Simulation summary

compound  observed  method  remark  result
C2/c Y2SiO5(10-1) with an I4/mmm Ca4As2O(001) overlayer  -  r2SCAN+rVV10 with HSE06 band edges  -  valence band offset ΔEv (positive if lower in Y2SiO5) 3.91 eV; conduction band offset ΔEc (positive if lower in Y2SiO5) -0.80 eV
Fm-3m K2S(111) on P63mc BeO(10-10)  -  r2SCAN+rVV10 with HSE06 band edges  -  valence band offset ΔEv (positive if lower in BeO) 2.86 eV; conduction band offset ΔEc (positive if lower in BeO) -3.38 eV
P-6m2 InSe(0001) with a R-3 CrBr3(0001) overlayer  -  r2SCAN+rVV10 with HSE06 band edges  -  valence band offset ΔEv (positive if lower in InSe) -1.75 eV; conduction band offset ΔEc (positive if lower in InSe) 0.15 eV
Fd-3m Ge(110) with a F-43m SiGe(110) overlayer  -  HSE06  not checked against measurements  valence band offset ΔEv (positive if lower in Ge) -0.41 eV; conduction band offset ΔEc (positive if lower in Ge) -0.10 eV
F-43m AlAs(100) with an I-42m Cu2HgSiTe4(001) overlayer  -  r2SCAN+rVV10 with HSE06 band edges  -  valence band offset ΔEv (positive if lower in AlAs) 0.37 eV; conduction band offset ΔEc (positive if lower in AlAs) -0.92 eV
P-3m1 CaZn2P2(10-11) with a R-3 CaSnF6(01-12) overlayer  -  r2SCAN+rVV10 with HSE06 band edges  -  valence band offset ΔEv (positive if lower in CaZn2P2) -7.03 eV; conduction band offset ΔEc (positive if lower in CaZn2P2) -0.56 eV
F-43m GaAs(100) with a P-4m2 InGaP2(001) [zincblende (100)] overlayer, lattice match 2  the interface of GaAs with Ga0.5In0.5P: valence band offset = 0.3 eV (GaAs's edge is the higher), conduction band offset = 0.1 eV (Ga0.5In0.5P's edge is the higher, film, random alloy, type I, approximate, high-pressure photoluminescence)  r2SCAN+rVV10  not checked against measurements  valence band offset ΔEv (positive if lower in GaAs) -0.31 eV; conduction band offset ΔEc (positive if lower in GaAs) 0.14 eV
I-42d CdSiAs2(110) with a F-43m BeTe(110) overlayer  -  HSE06  not checked against measurements  valence band offset ΔEv (positive if lower in CdSiAs2) -0.04 eV; conduction band offset ΔEc (positive if lower in CdSiAs2) 0.88 eV